interface-adjacent O vacancy for o-HfO<sub>2</sub>(100) on a-SiO<sub>2</sub>, site 4.5 Å deep in the orthorhombic HfO<sub>2</sub> layer from interface 1, bound to 3 Hf atoms
functional: hybrid DFT (HSE06)
remark: one site in one model; a metastable level; this method missed its lab check; includes rebonding
vertical -1 → -2 transition level above the valence band maximum of orthorhombic HfO<sub>2</sub>: 6.19 eV
Franck-Condon relaxation energy in charge state -2 after the vertical transition from -1: 1.01 eV
vertical -2 → -1 transition level above the valence band maximum of orthorhombic HfO<sub>2</sub>: 4.32 eV
Franck-Condon relaxation energy in charge state -1 after the vertical transition from -2: 0.87 eV
configuration coordinate displacement ΔQ for the -1/-2 transition: 6.3 amu^½ Å